Calculated properties

rhombohedral Sr<sub>2</sub>Pd<sub>3</sub>Ge (R-3m, rhombohedral); hybrid DFT (HSE06) (remark: doubtful: it includes the strain energy of another functional's geometry); E<sub>form</sub> -0.77 eV/atom
tetragonal Ni<sub>4</sub>BC (P4/mmm, tetragonal); DFT (r2SCAN); E<sub>form</sub> 0.00 eV/atom
HfTi2C (Cmmm); BEEF-vdW; E<sub>form</sub> -0.45 eV/atom
tetragonal AlGaS<sub>5</sub> (I-4, tetragonal); hybrid DFT (HSE06); E<sub>form</sub> -0.52 eV/atom
hexagonal TiCuIn (P6<sub>3</sub>/mmc, hexagonal); AM05; E<sub>form</sub> -0.13 eV/atom
BeCdZn2S4 (Amm2); vdW-DF2; E<sub>form</sub> -0.91 eV/atom
ZrWN2 (P-6m2); DFT (r2SCAN); E<sub>form</sub> -0.86 eV/atom
cubic NaSrSb (F-43m, cubic); TM; E<sub>form</sub> -0.77 eV/atom
K4InI4Br (Cm); PET-MAD-S 1.6+D3(BJ) (machine-learned potential); E<sub>form</sub> -1.70 eV/atom
PtNiGe2Si2 (R-3m); DFT (r2SCAN); E<sub>form</sub> -0.25 eV/atom
tetragonal AlCoB (P4/nmm, tetragonal); AM05 (remark: doubtful: it includes the strain energy of another functional's geometry); E<sub>form</sub> -0.33 eV/atom
cubic Mn<sub>6</sub>Zn<sub>2</sub>CN (Fm-3m, cubic); hybrid DFT (HSE06); E<sub>form</sub> -0.12 eV/atom